Computed values

We ran DD-PBE0 on HSE06 geometries on a gallium–tantalum defect pair (Ga_Zr–Ta_Zr) in monoclinic zirconium(IV) oxide (P21/c) (charge -1, spin 1/2, about C1 symmetry, nucleus: Zr with 7 O at 2.04 to 2.28 Å, 3.42 Å from the atom with the most spin) (remark: hardly checked against measurements for such a metal; the isotropic part is numerically unsure by about 3 MHz; the isotropic part lacks core polarization) and found that its isotropic ⁹¹Zr hyperfine coupling a is -12.4 MHz.